First-principles data

At the PBEsol level, CsSiP₂O₇F [P2₁] shows a calculated widest gap near the Fermi level of 5.429 eV and a calculated gap between filled and empty levels of 5.429 eV.